Task: estimate the r2SCAN+rVV10 result for an S atom (bonded to O and 2 Cl, and to Rh of the surface) of intact adsorbed SOCl2 on adsorbate-free Rh(111) (coverage 1.01 per nm²) (remark: at best metastable, as a reacted form is lower).
Answer: S-O bond distance 1.49 Å, shortest S–Cl bond 2.15 Å, largest bonded S–Cl distance 2.16 Å, adsorbate–substrate bond distance d(S–Rh) 2.11 Å and z coordinate relative to the highest non-hydrogen atom of the slab without adsorbate 2.1 Å

Q: What does r2SCAN+rVV10 give for an S atom (bonded to O and 2 Cl, and to Co of the surface) of intact adsorbed SOCl2 on (111)-oriented CoSi$_{2}$ with a bare surface ending in the atomic planes Si, Co, Si (coverage 0.91 per nm²) (remark: at best metastable, as a reacted form is lower)?
A: The S-O bond distance is 1.44 Å, the S-Cl bond distance is 2.13 Å, the adsorbate–substrate bond distance d(S–Co) is 2.08 Å and the z coordinate relative to the highest non-hydrogen atom of the slab without adsorbate is 1.9 Å.